1. rock-salt GeC in Fm-3m: DFT (LDA) density of states within about 0.2 eV of the Fermi level 0.428 states/eV per atom, mean Fermi velocity 6.998 10⁵ m/s
2. NbMoS₃Se in Cm: PBE+D3(BJ) formation energy -1.01 eV/atom
3. PtSe in P42/mmc, Sb substituting for Se, 1 in 16: r²SCAN+SOC (remark: doubtful: it includes the strain energy of another functional's geometry) substitution energy 1.18 eV
4. alpha-cristobalite GeO₂ (1 0 0) surface in P4₁2₁2, 5.0 Å thick: DFT (PBEsol) surface energy 0.46 J/m2
5. In₄O₃Te₃ (0 1 0) surface in Cm, 6.3 Å thick: DFT (PBEsol) surface energy 0.45 J/m2
6. Ge₅SiN₈ in R-3m, substitutional gallium on the germanium site (Ga_Ge) (4-fold site), 1 out of 10: DFT (LDA) computed widest gap near the Fermi level 2.179 eV, computed gap between filled and empty levels 0.000 eV
7. Ta₃MoCo₂ (1 1 0) surface in Fmm2, 8.6 Å thick: DFT (PBE) mean distance to the nearest neighbour 2.506 Å, distance between the film's outermost nuclei 7.246 Å, shortest distance between two atoms 2.407 Å
8. A15 V₃Si in Pm-3n, substitutional niobium on the vanadium site (Nb_V), 1 out of 24: DFT (r2SCAN) lattice constant a 4.697 Å, mean distance from the doped site to its 14 nearest neighbours 2.772 Å, change in volume per atom 1.248 %
9. Hf₃Sb in P6₃/mmc: PET-OMAD-S (machine-learned potential) formation energy -0.30 eV/atom
10. B-phase VO₂ (1 0 0) surface, 5.7 Å thick: DFT (r2SCAN) net magnetic moment 0.33 μB/atom
11. SnGeO₄ (0 1 0) surface in Pmn2₁, 9.3 Å thick: PBE+D3(BJ) (remark: doubtful: it includes the strain energy of another functional's geometry) surface energy 1.25 J/m2
12. FeNiB₂ (0 1 0) surface in Amm2, 8.4 Å thick: BLYP (remark: doubtful: it includes the strain energy of another functional's geometry) surface energy 2.15 J/m2
13. In₄AlP₂As₃ (1 0 0) surface in I-4m2, 8.4 Å thick: DFT (PBEsol) ionization energy 5.09 eV
14. NbWMoSi₆ (1 0 0) surface in Fmm2, 9.1 Å thick: DFT (PBEsol) work function 4.20 eV
15. GeSi₂N₄ (0 1 0) surface in P2₁/m, 4.4 Å thick: hybrid DFT (HSE06) computed smallest direct gap 1.839 eV
16. Co, (0001) film, ≈8-Å-thick layer: DFT (PBEsol) computed band gap 0.00 eV